{"compound": "Ga2In6Se5S3", "system": "2D sheet", "method": "MACE-MPA-0 (machine-learned potential)", "E_f [eV atom⁻¹]": -0.55}
{"compound": "trigonal PtSTe", "space_group": "P3m1", "system": "(11-20) facet, film thickness 5.8 Å", "method": "PBE+rVV10L", "work function Φ [eV]": 5.11}
{"compound": "CaCuP", "space_group": "P63/mmc", "system": "(11-20) surface, 8.0 Å film", "method": "DFT-PBEsol", "IP [eV]": 3.67}
{"compound": "HfTiSi2Te8", "system": "sheet", "method": "DFT-r2SCAN", "IP [eV]": 4.90}
{"compound": "tetragonal NbTaTe8", "space_group": "P422", "method": "PET-MAD-S 1.6 (machine-learned potential)", "G_Hill [GPa]": 19.31, "VRH-averaged elastic modulus E [GPa]": 47.34, "Γ-point frequency of the computational cell's topmost phonon branch [cm-1]": 201.8, "Poisson's ratio (Voigt–Reuss–Hill average)": 0.226, "polycrystalline longitudinal sound velocity [km/s]": 2.775, "transverse acoustic velocity v_T in polycrystalline form [km/s]": 1.651}
{"compound": "monoclinic VHfO4", "space_group": "P2_1/c", "system": "(001) facet, film thickness 10.2 Å", "method": "DFT-PBEsol", "density of states within about 0.2 eV of the Fermi energy [states/eV per atom]": 0.386, "spin polarization ratio near the Fermi energy [%]": 99.88, "maximum local spin moment [Bohr magnetons]": 1.130}
{"compound": "tetragonal BST50", "space_group": "I4mm", "system": "substitutional N impurity at the O site (N_O) (site 2 of 2), doped with 16.7% nitrogen", "method": "mBJ", "remark": "doubtful", "calculated largest spacing between adjacent energy levels near the Fermi level [eV]": 1.050, "experimental value": "Ba0.5Sr0.5TiO3 (alloy, Pm-3m): optical gap = 3.05 eV (film, spin-coated at 5500 rpm on Si(100), annealed 850 C, reflectance Tauc plot)"}
{"compound": "tetragonal CrZr2B2", "space_group": "P4/mbm", "system": "substitutional vanadium impurity at the Zr site, 1 out of 12", "method": "DFT-r2SCAN", "remark": "not the ground state; doubtful: it includes the strain energy of another functional's geometry", "energy of substitution [eV]": 0.36}
{"compound": "orthorhombic ZnHg2TeS2", "space_group": "Imm2", "system": "(100) facet, film thickness 6.4 Å", "method": "DFT-r2SCAN", "E_surf [J/m2]": 0.28}
{"compound": "MgHfTiO5", "space_group": "C2/m", "method": "HSEsol", "calculated band gap [eV]": 4.50}
{"compound": "orthorhombic MoGeSi", "space_group": "Cmcm", "system": "(001) facet, film thickness 9.3 Å", "method": "DFT-PBE", "density of states within about 0.2 eV of the Fermi energy [states/eV per atom]": 0.582}
{"compound": "tetragonal Ca3BN3", "space_group": "P4/mmm", "system": "(110) facet, film thickness 12.5 Å", "method": "HSE06@PBE", "calculated direct gap E_g,dir [eV]": 1.691}
{"compound": "orthorhombic PtHfSi", "space_group": "Pnma", "system": "(010) facet, film thickness 7.7 Å", "method": "DFT-PBEsol", "work function Φ [eV]": 4.63}
{"compound": "KNaLi2Te2", "space_group": "Pmma", "method": "revPBE", "calculated direct gap E_g,dir [eV]": 2.188}
{"compound": "orthorhombic Mg3CdSeTe3", "space_group": "Pmm2", "system": "substitutional Ga impurity at the Mg site (Ga_Mg) (next to 1 Se and 3 Te), 1 out of 12", "method": "WC", "remark": "doubtful", "net spin magnetization integrated over the cell [Bohr magnetons]": 0.500, "maximum local spin moment [Bohr magnetons]": 0.127}
{"compound": "hexagonal Na9Ba", "space_group": "P-6m2", "method": "WC", "density of states within about 0.2 eV of the Fermi energy [states/eV per atom]": 0.582}